When Mg4PAsI2 (P2/m) is calculated with PBEsol, the hole conductivity effective mass (directional harmonic mean) is 0.319 mₑ, the modulus of rigidity (Hill average) is 24.65 GPa, the Young's modulus E in the Hill approximation is 62.62 GPa, the highest phonon frequency at q = 0 for the cell used in the calculation is 313.0 cm⁻¹, the isotropic Poisson ratio (VRH) is 0.270 and the isotropic aggregate V_P is 4.435 km/s.